We ran r²SCAN+rVV10 on C9H14N4NiS4 (P-1) and found that its average Bader volume of Ni is 13.3 Å^3, its average Bader volume of C is 8.8 Å^3, its average Bader volume of N is 12.8 Å^3, its average Bader volume of H is 6.2 Å^3 and its average Bader volume of S is 25.8 Å^3. When Sc6RhAg (I4/mmm) is calculated with DFT-r2SCAN, the average Bader volume of Sc is 18.3 Å^3, the average Bader volume of Rh is 31.7 Å^3 and the average Bader volume of Ag is 28.2 Å^3. When Zr(HPO4)2·H2O (P21/c) is calculated with r²SCAN+rVV10, the average Bader volume of Zr is 9.9 Å^3, the average Bader volume of H is 1.9 Å^3, the average Bader volume of P is 2.8 Å^3 and the average Bader volume of O is 16.5 Å^3. When hexagonal CsMo3Se3 (P63/m) is calculated with r²SCAN+rVV10, the average Bader volume of Cs is 36.2 Å^3, the average Bader volume of Mo is 14.6 Å^3 and the average Bader volume of Se is 32.5 Å^3. We ran DFT-r2SCAN on monoclinic Li2U4W4O25 (C2/c) and found that its average Bader volume of Li is 3.4 Å^3, its average Bader volume of U is 14.5 Å^3, its average Bader volume of W is 9.4 Å^3 and its average Bader volume of O is 15.5 Å^3. We ran DFT-r2SCAN on orthorhombic Y2In3Al3 (Pmmm) and found that its average Bader volume of Y is 16.4 Å^3, its average Bader volume of In is 26.0 Å^3 and its average Bader volume of Al is 21.2 Å^3. We ran DFT-r2SCAN on Ca2Zn2Ga (C2/c) and found that its average Bader volume of Ca is 15.4 Å^3, its average Bader volume of Zn is 25.5 Å^3 and its average Bader volume of Ga is 29.5 Å^3. We ran DFT-r2SCAN on monoclinic lithium triniobate (P21/c) and found that its average Bader volume of Li is 3.3 Å^3, its average Bader volume of Nb is 9.2 Å^3 and its average Bader volume of O is 13.4 Å^3.